Computed values

Crystal; Case; Method; Remark; IE from the bulk valence band edge (two-face mean) [eV]
freestanding (100)-oriented antipolar Pbca ZrO₂ thin film with a thickness of 6 cation layers; indexed on a 10.1 × 5.3 × 5.1 Å cell, 1×2 cell, bare; HSE06 on r2SCAN+rVV10 geometries; "this method missed its lab check; the k-mesh can miss a band edge"; 8.53
freestanding (010)-oriented antipolar Pbca HfO₂ thin film with a thickness of 6 cation layers; indexed on a 10.0 × 5.2 × 5.0 Å cell, with 2 H2O taken up on each face per 50 Å² cell; r2SCAN+rVV10; "the same calculation in HSE06 missed its lab check; sensitive to the arrangement of H; the k-mesh can miss a band edge"; 7.21